First-principles data

r²SCAN run on amorphous In-Zn oxide (In:Zn = 1:5), Zn atom (with a share of the trapped electrons; neighbours O at 2.00, 2.03 and 2.06 Å; nearest metal Zn at 2.53 Å; 1.88 Å from the defect) at an O vacancy holding one H (charge -1; as H on metal; the missing O was bonded to 4 Zn; nearest metals Zn at 1.7 Å, Zn at 1.8 Å, Zn at 1.9 Å, Zn at 2.1 Å and Zn at 3.2 Å) (remark: not checked against measurements; a learned potential made the glass; it may ionize in a larger cell; metals trap two of the electrons, and in HSE06 such forms are almost never as stable as charge +1; without the cell's charged background, about 0.2 eV higher per unit of positive charge; with the core hole its sign may differ) finished: Zn 1s binding energy shift without final-state effects, relative to the Zn average in the defect-free film = 0.65 eV, initial-state chemical shift of the Zn 1s XPS binding energy from the same atom's defect-free value = 0.39 eV
r²SCAN run on a-In-Zn-O (cation ratio In:Zn = 1:1), Zn atom (bonded to 4 O; 3.47 Å from the defect) at an O vacancy (charge +2; the missing O was bonded to 4 In; nearest metals In at 1.7 Å, In at 2.5 Å, In at 2.7 Å, In at 2.7 Å and Zn at 3.5 Å) (remark: not checked against measurements; a learned potential made the glass; the structure isn't a minimum in HSE06; without the cell's charged background, about 0.2 eV higher per unit of positive charge; with the core hole its sign may differ) finished: Zn 1s binding energy shift without final-state effects, relative to the Zn average in the defect-free film = -0.12 eV, initial-state chemical shift of the Zn 1s XPS binding energy from the same atom's defect-free value = 0.22 eV